Simulation summary

atomic H adsorbed on Al/Sc-terminated Al3Sc(111) precovered with 2.5 (MeCp) per nm² (supercell area of 2.03 nm²) was studied in optB88-vdW//rev-vdW-DF2 (remark: the same calculation in rev-vdW-DF2 missed its lab check on clean surfaces; the surface itself rearranges; may include a further rebuilding of the surface; the clean surface's cell may differ in width), where its change in adsorption energy from the clean surface (positive if weaker) equals 0.09 eV.
SiH3_ad on the Si termination of tetragonal WSi2(112) already bearing O adatoms at an areal density of 14.5 nm⁻² (supercell area of 1.24 nm²) was studied in r²SCAN+rVV10//rev-vdW-DF2 (remark: the same calculation in rev-vdW-DF2 missed its lab check on clean surfaces; the surface itself rearranges; an adsorbed state may be short-lived; the layer has a lower arrangement that the search missed; may include a further rebuilding of the surface), where its change in adsorption energy from the clean surface (positive if weaker) equals 0.88 eV.
Within RPBE//rev-vdW-DF2, CHOH adsorbed on Ir(111) precovered with 2.5 Me-amd per nm² (1.61 nm² cell, Me-amd: N,N'-dimethylacetamidinate) (remark: the same calculation in rev-vdW-DF2 missed its lab check on clean surfaces; the clean surface's cell may differ in width) is found to have a change in adsorption energy from the clean surface (positive if weaker) of 0.26 eV.
Ru(PhEt)(chd) adsorbed on Ru(10-15) precovered with 5.9 O per nm² (1.69 nm² cell, PhEt: ethylbenzene, chd: 1,3-cyclohexadiene) was studied in rev-vdW-DF2 (remark: this method missed its lab check on clean surfaces; a bond is so stretched that an adsorbate may be little more than its pieces; the layer rearranges into a higher form than its reference, and a lower one may exist; an adsorbate's ring lies on the surface, and has nearly left its metal; an adsorbed state may be short-lived; the search may have missed a lower arrangement of the layer), where its change in adsorption energy from the clean surface (positive if weaker) equals 2.25 eV.
Within rev-vdW-DF2, SiH3SiH2SiH2 adsorbed on the mixed cobalt/silicon-terminated (100) face of CoSi already covered with 8.5 chlorine atoms per square nanometer (supercell area of 1.17 nm²) (remark: this method missed its lab check on clean surfaces; the surface itself rearranges; the layer rearranges into a higher form than its reference, and a lower one may exist; an adsorbate has partly split; an adsorbed state may be short-lived; the clean surface was searched harder than the layer) is found to have a change in adsorption energy from the clean surface (positive if weaker) of 3.87 eV.
Within RPBE//rev-vdW-DF2, NiCp(NO) adsorbed on Si-terminated NiSi2(111) precovered with 5.2 I per nm² (1.15 nm² cell) (remark: the same calculation in rev-vdW-DF2 missed its lab check on clean surfaces; an adsorbed state may be short-lived; it binds differently on the clean surface) is found to have a change in adsorption energy from the clean surface (positive if weaker) of 1.55 eV.
Mo(C6H6)(CO)3 adsorbed on Mo(110) with a precoverage of 9.1 NH nm⁻² (supercell area of 1.75 nm²) was studied in RPBE//rev-vdW-DF2 (remark: the same calculation in rev-vdW-DF2 missed its lab check on clean surfaces; the layer rearranges into a lower form than its reference; it may split as it lands), where its change in adsorption energy from the clean surface (positive if weaker) equals 2.05 eV.
atomic H adsorbed on Si-terminated tetragonal MoSi2(112) precovered with 4.8 H per nm² (1.65 nm² cell) was studied in rev-vdW-DF2 (remark: this method missed its lab check on clean surfaces; the clean surface's cell may differ in width), where its change in adsorption energy from the clean surface (positive if weaker) equals 0.25 eV.
Within optB88-vdW//rev-vdW-DF2, adsorbed SiH3SiH2 on the Si-terminated (10-12) surface of NbSi2 at a preadsorbed Si coverage of 13.7 atoms nm⁻² (supercell area of 1.53 nm²) (remark: the same calculation in rev-vdW-DF2 missed its lab check on clean surfaces; an adsorbed state may be short-lived; the layer has a lower arrangement that the search missed; the clean surface was searched harder than the layer) is found to have a change in adsorption energy from the clean surface (positive if weaker) of 0.14 eV.
Within rev-vdW-DF2, Al(CH3)3 adsorbed on Al-terminated θ-CuAl2(001) precovered with 6.8 I per nm² (1.46 nm² cell) (remark: this method missed its lab check on clean surfaces; the surface itself rearranges; it binds differently on the clean surface) is found to have a change in adsorption energy from the clean surface (positive if weaker) of 0.49 eV.
Within optB88-vdW//rev-vdW-DF2, atomic Cl adsorbed on Ni/Si-terminated NiSi(111) precovered with 1.9 dmap per nm² (1.54 nm² cell, dmap: 1-dimethylamino-2-propoxide) (remark: the same calculation in rev-vdW-DF2 missed its lab check on clean surfaces; the layer has a lower arrangement that the search missed; the clean surface's cell may differ in width) is found to have a change in adsorption energy from the clean surface (positive if weaker) of -0.03 eV.
Within RPBE//rev-vdW-DF2, AlCl3 adsorbed on Al/Ni-terminated NiAl(110) precovered with 2.4 dmap per nm² (1.64 nm² cell, dmap: 1-dimethylamino-2-propoxide) (remark: the same calculation in rev-vdW-DF2 missed its lab check on clean surfaces; the layer has a lower arrangement that the search missed; the clean surface's cell may differ in width) is found to have a change in adsorption energy from the clean surface (positive if weaker) of -0.40 eV.
Within RPBE//rev-vdW-DF2, an AlCl3 adsorbate on Al-terminated Al3Ta(110) bearing 5.7 I atoms nm⁻² (supercell area of 1.4 nm²) (remark: the same calculation in rev-vdW-DF2 missed its lab check on clean surfaces; it binds differently on the clean surface) is found to have a change in adsorption energy from the clean surface (positive if weaker) of 1.30 eV.
Within rev-vdW-DF2, Co(CO)4 adsorbed on the mixed aluminum/cobalt-terminated (110) face of CoAl already covered with 4.4 hydrogen atoms per square nanometer (supercell area of 0.91 nm²) (remark: this method missed its lab check on clean surfaces; it may split as it lands; an adsorbed state may be short-lived) is found to have a change in adsorption energy from the clean surface (positive if weaker) of 0.10 eV.
Within optB88-vdW//rev-vdW-DF2, an Al(CH3)3 adsorbate on Al-terminated RuAl(100) bearing 13.0 F atoms nm⁻² (supercell area of 1.07 nm²) (remark: the same calculation in rev-vdW-DF2 missed its lab check on clean surfaces; the surface itself rearranges; the layer rearranges into a higher form than its reference, and a lower one may exist; it binds differently on the clean surface) is found to have a change in adsorption energy from the clean surface (positive if weaker) of 0.19 eV.
Within optB88-vdW//rev-vdW-DF2, SiH4 adsorbed on Si-terminated Mo3Si(110) precovered with 6.7 I per nm² (1.35 nm² cell) (remark: the same calculation in rev-vdW-DF2 missed its lab check on clean surfaces; an adsorbed state may be short-lived; it binds differently on the clean surface) is found to have a change in adsorption energy from the clean surface (positive if weaker) of 1.01 eV.